{"formula": "TiTa₂VSi₈", "sg": "C2, no. 5", "case": "neutral Si vacancy (next to 4 Si, 2 Ta and 2 V), supercell of 36 atoms", "xc": "r²SCAN", "average outward displacement of the defect's nearest neighbors [angstrom]": -0.010, "largest displacement magnitude among host-lattice atoms [angstrom]": 0.165}
{"formula": "In₃Ga₄AsSb₆", "sg": "P1, no. 1", "case": "neutral In vacancy (site 2 of 3), supercell of 28 atoms", "xc": "r²SCAN", "average outward displacement of the defect's nearest neighbors [angstrom]": -0.362, "largest displacement magnitude among host-lattice atoms [angstrom]": 0.565}
{"formula": "RbLiCrO4", "sg": "P31c", "case": "neutral Li vacancy, 42-atom cell", "xc": "r²SCAN", "average outward displacement of the defect's nearest neighbors [angstrom]": 0.173, "largest displacement magnitude among host-lattice atoms [angstrom]": 0.194}
{"formula": "In₂Ga₆P₇As", "sg": "Cm, no. 8", "case": "neutral In vacancy (next to 4 P), supercell of 32 atoms", "xc": "GGA-PBEsol", "average outward displacement of the defect's nearest neighbors [angstrom]": -0.250, "largest displacement magnitude among host-lattice atoms [angstrom]": 0.317}
{"formula": "LaRhSn3", "sg": "I4mm", "case": "neutral Sn vacancy (9-fold site), 25-atom cell", "xc": "r²SCAN", "average outward displacement of the defect's nearest neighbors [angstrom]": -0.096, "largest displacement magnitude among host-lattice atoms [angstrom]": 0.174}
{"formula": "CoCuAl₃", "sg": "R3m, no. 160", "case": "neutral Co vacancy, supercell of 35 atoms", "xc": "GGA-PBEsol", "average outward displacement of the defect's nearest neighbors [angstrom]": 0.027, "largest displacement magnitude among host-lattice atoms [angstrom]": 0.239}
{"formula": "FrLiMgTe₂", "sg": "I4̄m2, no. 119", "case": "neutral Mg vacancy, supercell of 25 atoms", "xc": "r²SCAN", "average outward displacement of the defect's nearest neighbors [angstrom]": -0.066, "largest displacement magnitude among host-lattice atoms [angstrom]": 0.091}
{"formula": "Fr₂TlTaO₄", "sg": "Imm2, no. 44", "case": "neutral Ta vacancy, supercell of 32 atoms", "xc": "r²SCAN", "average outward displacement of the defect's nearest neighbors [angstrom]": -0.425, "largest displacement magnitude among host-lattice atoms [angstrom]": 1.097}
{"formula": "MoMnGaC", "sg": "P6₃mc, no. 186", "case": "neutral Mo antisite on the Ga site, supercell of 32 atoms", "xc": "r²SCAN", "remark": "doubtful: the cell, or its vacuum, may be too small for this result", "average outward displacement of the defect's nearest neighbors [angstrom]": 0.008}
{"formula": "ScCo₂C", "sg": "P6₂22, no. 180", "case": "neutral Co vacancy, supercell of 36 atoms", "xc": "r²SCAN", "average outward displacement of the defect's nearest neighbors [angstrom]": 0.142, "largest displacement magnitude among host-lattice atoms [angstrom]": 0.205}
{"formula": "Si4GeSn3", "sg": "Cmm2", "case": "neutral Sn vacancy (next to 2 Si and 2 Sn), 32-atom cell", "xc": "r²SCAN", "average outward displacement of the defect's nearest neighbors [angstrom]": -0.345, "largest displacement magnitude among host-lattice atoms [angstrom]": 0.575}
{"formula": "PdAg3", "sg": "Pmmn", "case": "neutral Ag vacancy (site 1 of 2), 32-atom cell", "xc": "r²SCAN", "average outward displacement of the defect's nearest neighbors [angstrom]": -0.041, "largest displacement magnitude among host-lattice atoms [angstrom]": 0.108}
{"formula": "Pb₄CdSTe₄", "sg": "C2/m, no. 12", "case": "neutral Pb vacancy (next to 6 Te), supercell of 30 atoms", "xc": "r²SCAN", "average outward displacement of the defect's nearest neighbors [angstrom]": 0.006, "largest displacement magnitude among host-lattice atoms [angstrom]": 0.179}
{"formula": "Co2TiO4", "sg": "Imma", "case": "neutral Ti-on-Co antisite (6-fold site), 28-atom cell", "xc": "r²SCAN", "remark": "not the ground state", "average outward displacement of the defect's nearest neighbors [angstrom]": -0.110, "largest displacement magnitude among host-lattice atoms [angstrom]": 0.148}
{"formula": "Ti₃C₂As", "sg": "P6₃/mmc, no. 194", "case": "neutral C vacancy, supercell of 48 atoms", "xc": "r²SCAN", "average outward displacement of the defect's nearest neighbors [angstrom]": 0.078, "largest displacement magnitude among host-lattice atoms [angstrom]": 0.086}
{"formula": "Cu2HgSiSe2Te2", "sg": "Fmm2", "case": "neutral Si vacancy, 32-atom cell", "xc": "r²SCAN", "average outward displacement of the defect's nearest neighbors [angstrom]": -0.077, "largest displacement magnitude among host-lattice atoms [angstrom]": 0.453}
{"formula": "ordered Sb₂Se₀.₅Te₂.₅", "sg": "Cm, no. 8", "case": "neutral Se antisite on the Te site (site 3 of 5), supercell of 30 atoms", "xc": "HSE06+D3", "average outward displacement of the defect's nearest neighbors [angstrom]": -0.081, "largest displacement magnitude among host-lattice atoms [angstrom]": 0.097}
{"formula": "TiMo₃Ge₇Si", "sg": "Pm, no. 6", "case": "neutral Ti antisite on the Mo site (site 3 of 3), supercell of 24 atoms", "xc": "r²SCAN", "average outward displacement of the defect's nearest neighbors [angstrom]": 0.018, "largest displacement magnitude among host-lattice atoms [angstrom]": 0.046}
{"formula": "Fe₁₄AlSi", "sg": "P4/mmm, no. 123", "case": "neutral Fe vacancy (site 1 of 5), supercell of 32 atoms", "xc": "r²SCAN", "average outward displacement of the defect's nearest neighbors [angstrom]": -0.096, "largest displacement magnitude among host-lattice atoms [angstrom]": 0.096}
{"formula": "NbFeRh₆", "sg": "P4/mmm, no. 123", "case": "neutral Rh vacancy (site 2 of 2), supercell of 32 atoms", "xc": "r²SCAN", "average outward displacement of the defect's nearest neighbors [angstrom]": -0.026, "largest displacement magnitude among host-lattice atoms [angstrom]": 0.051}
{"formula": "In₂AlN₃", "sg": "P3m1, no. 156", "case": "neutral N vacancy (site 2 of 6), supercell of 36 atoms", "xc": "r²SCAN", "average outward displacement of the defect's nearest neighbors [angstrom]": -0.095, "largest displacement magnitude among host-lattice atoms [angstrom]": 0.147}
{"formula": "VIr₆Rh", "sg": "P4/mmm, no. 123", "case": "neutral vanadium antisite on the Ir site (next to 8 Ir, 2 Rh and 2 V), supercell of 32 atoms", "xc": "r²SCAN", "average outward displacement of the defect's nearest neighbors [angstrom]": -0.020, "largest displacement magnitude among host-lattice atoms [angstrom]": 0.062}
{"formula": "zinc monoselenide", "sg": "R3m, no. 160", "case": "neutral Zn vacancy (site 2 of 4), supercell of 32 atoms", "xc": "r²SCAN", "average outward displacement of the defect's nearest neighbors [angstrom]": -0.075, "largest displacement magnitude among host-lattice atoms [angstrom]": 0.144}
{"formula": "ordered Mg₀.₅Hg₀.₅Se", "sg": "P1, no. 1", "case": "neutral Hg vacancy (site 1 of 2), supercell of 32 atoms", "xc": "HSE", "average outward displacement of the defect's nearest neighbors [angstrom]": -0.442, "largest displacement magnitude among host-lattice atoms [angstrom]": 1.919}
{"formula": "In₅N₂As₂Sb", "sg": "Cm, no. 8", "case": "neutral As vacancy (site 2 of 2), supercell of 30 atoms", "xc": "GGA-PBEsol", "average outward displacement of the defect's nearest neighbors [angstrom]": -0.422, "largest displacement magnitude among host-lattice atoms [angstrom]": 0.826}
{"formula": "In₃GaAl₄As₈", "sg": "Pm, no. 6", "case": "neutral In antisite on the Al site (site 2 of 4), supercell of 32 atoms", "xc": "r²SCAN", "average outward displacement of the defect's nearest neighbors [angstrom]": 0.137, "largest displacement magnitude among host-lattice atoms [angstrom]": 0.141}
{"formula": "ordered Ge₀.₇Si₀.₃", "sg": "Cm, no. 8", "case": "neutral Ge vacancy (site 2 of 7), supercell of 30 atoms", "xc": "r²SCAN", "average outward displacement of the defect's nearest neighbors [angstrom]": -0.273, "largest displacement magnitude among host-lattice atoms [angstrom]": 0.399}
{"formula": "MgY₃Ir₂RhZn₂", "sg": "Amm2, no. 38", "case": "neutral Zn antisite on the Rh site, supercell of 36 atoms", "xc": "r²SCAN", "average outward displacement of the defect's nearest neighbors [angstrom]": 0.045, "largest displacement magnitude among host-lattice atoms [angstrom]": 0.059}
{"formula": "Ru8GeSi7", "sg": "P4/mmm", "case": "neutral Si vacancy (site 3 of 5), 32-atom cell", "xc": "r²SCAN", "average outward displacement of the defect's nearest neighbors [angstrom]": 0.036, "largest displacement magnitude among host-lattice atoms [angstrom]": 0.099}
{"formula": "HfTiV₈Si₆", "sg": "C2, no. 5", "case": "neutral Hf antisite on the vanadium site, supercell of 32 atoms", "xc": "r²SCAN", "average outward displacement of the defect's nearest neighbors [angstrom]": 0.050, "largest displacement magnitude among host-lattice atoms [angstrom]": 0.169}
{"formula": "Ti₄CuSi₄", "sg": "C2/m, no. 12", "case": "neutral Si vacancy (9-fold site), supercell of 27 atoms", "xc": "r²SCAN", "average outward displacement of the defect's nearest neighbors [angstrom]": -0.021, "largest displacement magnitude among host-lattice atoms [angstrom]": 0.205}
{"formula": "CsCO₃", "sg": "R3̄c, no. 167", "case": "neutral Cs vacancy, supercell of 40 atoms", "xc": "GGA-PBEsol", "average outward displacement of the defect's nearest neighbors [angstrom]": 0.434, "largest displacement magnitude among host-lattice atoms [angstrom]": 0.959}